Computed values

formula	space group	functional	remark	spin moment of tungsten [Bohr magnetons]
monoclinic tungsten dioxide	-	AM05	-	0.00
tungsten ditelluride	Pmn21	AM05	it relaxed far from the starting structure	0.00
W10O29	P2/m	BLYP	-	0.00